Crystal; Space group; Case; Method; Remark; Result
SrRu2GeAs; I4mm; -; MS-PBEl; -; density of states within about 0.2 eV of the Fermi level 0.498 states/eV per atom
Hf2AlC MAX phase; -; -; r2SCAN+SOC; -; density of states within about 0.2 eV of the Fermi level 0.285 states/eV per atom
PdAuAl4; -; (101)-cut slab, about 14 Å thick ({111} on the underlying cubic axes), with Sn for the outermost Al; optB86b-vdW; -; density of states within about 0.2 eV of the Fermi level 0.455 states/eV per atom
Co3Pt3Ni; R3m; (11-20) surface, 5.3 Å film; DFT-r2SCAN; -; "density of states within about 0.2 eV of the Fermi level 0.809 states/eV per atom; spin polarisation near the Fermi level -48.27 %; largest spin moment on one atom 2.257 μB"
Au3AgCu2; P4/mmm; -; BEEF-vdW; -; density of states within about 0.2 eV of the Fermi level 0.285 states/eV per atom
Fe6PtPdNi2; P4mm; (110) slab, 5.6 Å film; DFT-r2SCAN; -; "density of states within about 0.2 eV of the Fermi level 0.702 states/eV per atom; largest spin moment on one atom 3.372 μB"
TaSn2Se6; C2/m; sheet, 2 layers; rVV10; doubtful: the cells may differ in a second way, such as a distortion that only some of them made, so their differences needn't come from the stated change; density of states within about 0.2 eV of the Fermi level 0.241 states/eV per atom
Ni5SiSe2; I4/mmm; -; r2SCAN+D3(BJ); -; density of states within about 0.2 eV of the Fermi level 0.529 states/eV per atom
CaMgLa2; P4/mmm; (110) slab, 8.5 Å film; DFT-PBEsol; -; density of states within about 0.2 eV of the Fermi level 1.171 states/eV per atom
Pd5Zn4Al; P4/mmm; (101) slab, 9.0 Å film; DFT-HSE06; -; density of states within about 0.2 eV of the Fermi level 0.317 states/eV per atom
NiCu2Si; I-4m2; (100) slab, 5.4 Å film; DFT-HSE06; doubtful; density of states within about 0.2 eV of the Fermi level 0.383 states/eV per atom
Rb2TcCl2I4; C2/m; (110) slab, 6.1 Å film; DFT (LDA); -; density of states within about 0.2 eV of the Fermi level 1.570 states/eV per atom
YPt2Cu2; I4/mmm; (100) surface, 5.6 Å film; vdW-DF-C09; doubtful; density of states within about 0.2 eV of the Fermi level 0.321 states/eV per atom
TaMo2C; P63/mmc; (11-20) slab, 6.0 Å film; DFT-r2SCAN; doubtful: the cells may differ in a second way, such as a distortion that only some of them made, so their differences needn't come from the stated change; density of states within about 0.2 eV of the Fermi level 0.666 states/eV per atom
IrPd3As8; R-3; (0001) surface, 6.9 Å film; r2SCAN+SOC; -; density of states within about 0.2 eV of the Fermi level 0.462 states/eV per atom
Fe5Ir; Cmmm; (010) surface, 17.3 Å film; DFT-HSE06; -; "density of states within about 0.2 eV of the Fermi level 0.313 states/eV per atom; spin polarisation near the Fermi level -12.22 %; largest spin moment on one atom 3.465 μB"
NiCo2Se4; C2/m; (010) slab, 7.1 Å film; DFT-r2SCAN; -; density of states within about 0.2 eV of the Fermi level 0.659 states/eV per atom
vanadium(II) oxide; P4/nmm; (001) slab, 13.4 Å film; DFT-HSE06; -; "density of states within about 0.2 eV of the Fermi level 0.145 states/eV per atom; spin polarisation near the Fermi level 80.90 %; largest spin moment on one atom 1.873 μB"
AgCuS6; C2/m; sheet, 1 layer; r2SCAN+D3(BJ); -; density of states within about 0.2 eV of the Fermi level 0.341 states/eV per atom
CaMgCu; Pbcm; (100) slab, 17.1 Å film; vdW-DF2; -; density of states within about 0.2 eV of the Fermi level 0.592 states/eV per atom
VPdS2; P-6m2; (11-20) slab, 9.2 Å film; r2SCAN+SOC; -; density of states within about 0.2 eV of the Fermi level 0.569 states/eV per atom
CoPd4Al5; P4/mmm; (110) slab, 8.5 Å film; BLYP; -; "density of states within about 0.2 eV of the Fermi level 0.397 states/eV per atom; spin polarisation near the Fermi level -6.35 %; largest spin moment on one atom 0.311 μB"
LaAgCu; C2/m; -; WC; -; density of states within about 0.2 eV of the Fermi level 0.687 states/eV per atom
LaRhAsF; P4/nmm; (100) surface, 12.0 Å film; DFT-HSE06; doubtful: the average over energy may be far from the value at the Fermi level itself, and can even change the other way; density of states within about 0.2 eV of the Fermi level 0.208 states/eV per atom
RhAg8; I4/mmm; (001) slab, 6.1 Å film; DFT-r2SCAN; doubtful; density of states within about 0.2 eV of the Fermi level 0.314 states/eV per atom
CoCuIn3; P3m1; -; vdW-DF3-opt1; -; density of states within about 0.2 eV of the Fermi level 0.390 states/eV per atom
Nb3Ru; Cmcm; -; DFT-r2SCAN; -; density of states within about 0.2 eV of the Fermi level 0.577 states/eV per atom
FeCoPt; P-6m2; (11-20) slab, 8.2 Å film; AM05; -; "density of states within about 0.2 eV of the Fermi level 0.803 states/eV per atom; spin polarisation near the Fermi level -61.69 %; largest spin moment on one atom 3.023 μB"
HfIrCoAl; F-43m; -; vdW-DF-cx; -; "density of states within about 0.2 eV of the Fermi level 0.440 states/eV per atom; mean Fermi velocity 3.576 10⁵ m/s; spin polarisation near the Fermi level 28.78 %; largest spin moment on one atom 0.871 μB"
Ti3WNi2; P4/mmm; (110) slab, 4.4 Å film; DFT-HSE06; doubtful; density of states within about 0.2 eV of the Fermi level 0.825 states/eV per atom
hcp Ag; P63/mmc; -; DFT-r2SCAN; -; "density of states within about 0.2 eV of the Fermi level 0.273 states/eV per atom; mean Fermi velocity 13.98 10⁵ m/s"
ZrMoTe4; Cm; -; DFT-r2SCAN; -; density of states within about 0.2 eV of the Fermi level 0.505 states/eV per atom